{"compound": "cubic Laves phase PuAl2", "method": "DFT-r2SCAN", "magnetic moment [μ_B/atom]": 1.92}
{"compound": "CePuPBr2", "space_group": "P3m1, #156", "method": "r²SCAN+rVV10", "magnetic moment [μ_B/atom]": 0.91}
{"compound": "MnAl2", "space_group": "Cmcm", "method": "DFT-r2SCAN", "magnetic moment [μ_B/atom]": 0.00}
{"compound": "Nb2FeP", "space_group": "P2_1/m, #11", "method": "DFT-r2SCAN", "magnetic moment [μ_B/atom]": 0.00}
{"compound": "Ag2CuBr4", "space_group": "I-42m", "method": "r²SCAN+rVV10", "magnetic moment [μ_B/atom]": 0.00}
{"compound": "Ba2IrO4", "space_group": "P21/c", "method": "DFT-r2SCAN", "magnetic moment [μ_B/atom]": 0.00}
{"compound": "K3CaMn2Cl9", "space_group": "P-3m1, #164", "method": "r²SCAN+U+rVV10", "magnetic moment [μ_B/atom]": 0.00}
{"compound": "Han purple (BaCuSi2O6)", "space_group": "I4/mmm, #139", "method": "DFT-r2SCAN", "magnetic moment [μ_B/atom]": 0.00}
{"compound": "V7Au", "space_group": "I4/mmm, #139", "method": "DFT-r2SCAN", "magnetic moment [μ_B/atom]": 0.00}
{"compound": "Zr4Ni3Cu", "space_group": "Pmm2, #25", "method": "DFT-r2SCAN", "magnetic moment [μ_B/atom]": 0.05}
{"compound": "layered double perovskite La2CuSnO6", "method": "DFT-r2SCAN", "magnetic moment [μ_B/atom]": 0.00}
{"compound": "BaY2MnS5", "space_group": "I4/mcm, #140", "method": "DFT-r2SCAN", "magnetic moment [μ_B/atom]": 0.00}